First-principles data

Sc6MoO12 (R-3) by a learned potential, quasi-harmonic to first order, on a structure that the potential relaxed and DFT didn't → thermal expansion along c at 300 K by a learned potential 8.1 10⁻⁶/K